Computed values

## Sr2MgMoO6 [P21/c], at 300 K
r2SCAN meta-GGA results
lattice heat conductivity: 2.6 W/m-K
lattice contribution to thermal conductivity in the isotopically pure limit: 2.6 W/m-K
lattice thermal conductivity κL for 100 nm grains: 2.3 W/m-K
thermal diffusivity due to phonons: 0.98 mm²/s
volumetric heat capacity at constant volume: 2.65 MJ/(m³ K)
specific-heat-weighted anharmonic phonon linewidth in percent of frequency: 3.2

## trigonal K2PtC2 [No. 164], T = 600 K
r2SCAN meta-GGA results
median speed of heat-carrying phonons along the highest-κ direction: 5.9 km/s
median lifetime of phonons carrying heat along the best-conducting direction: 2.3 ps